Computed values

When rhombohedral Sr3Ta4O12F2 in R-3m, rhombohedral is calculated with r2SCAN, the incompressibility is 145 GPa.
We ran r2SCAN on monoclinic Y2Te4O11 in C2/c, monoclinic and found that its incompressibility is 62 GPa.
We ran r2SCAN on tetragonal BaNiAuSn2 intermetallic in P4/nmm, tetragonal and found that its incompressibility is 72 GPa.
When tetragonal Sc5Pd4Ga intermetallic in P4/mmm, tetragonal is calculated with r2SCAN, the incompressibility is 113 GPa.